First-principles data

At the DFT-HSE06 level, a (100) film of Sc5 Se4 Si1 (around 9 Å thick, {310} surface in the parent cubic setting, substitutional S on the outermost Se sites) shows a density of states within about 0.2 eV of the Fermi level of 0.370 states/eV per atom.